## Fe$_{2}$V$_{4}$O$_{13}$ (#14)
r2SCAN+U results
energy of formation: -2.17 eV per atom

## Sc5S2 (C2/c)
r2SCAN meta-GGA results
computed band gap: 0.00 eV

## KIr2O6 (P-31m)
r2SCAN meta-GGA results
lowest plasma frequency of any direction: 0.04 eV
highest plasma frequency of any direction: 1.25 eV
plasma frequency along a: 1.25 eV
plasma frequency along b: 1.25 eV
plasma frequency along c: 0.04 eV
root-mean-square Fermi velocity: 2.17 10⁵ m/s

## Ca$_{2}$B$_{2}$O$_{5}$ (#14)
r2SCAN meta-GGA results
bulk modulus: 92 GPa